Computed values

δ′-NbN (P63/mmc) by WC (remark: doubtful: it includes the strain energy of another functional's geometry) -> energy relative to the rocksalt structure -150.9 meV/atom
AgCl (P63mc, no. 186) by GGA-PBEsol -> energy relative to the rocksalt structure 50.63 meV/atom
sphalerite-type CdTe by PBE+D4 -> energy relative to the rocksalt structure -66.82 meV/atom
α-GeTe (R3m, no. 160) by LDA -> energy relative to the rocksalt structure -8.87 meV/atom
GeS (R3m) by rev-vdW-DF2 -> energy relative to the rocksalt structure -11.33 meV/atom
alpha-CsCl (Pm-3m) by RPBE+D3 (remark: doubtful: it includes the strain energy of another functional's geometry) -> energy relative to the rocksalt structure 24.07 meV/atom
α-GeSe (Pnma) by vdW-DF-cx -> energy relative to the rocksalt structure 6.83 meV/atom
RbBr (F-43m, no. 216) by GGA-PBEsol -> energy relative to the rocksalt structure 112.5 meV/atom
MgO (Pm-3n, no. 223) by LDA -> energy relative to the rocksalt structure 232.8 meV/atom
ZrC (P-6m2, no. 187) by r²SCAN -> energy relative to the rocksalt structure 759.0 meV/atom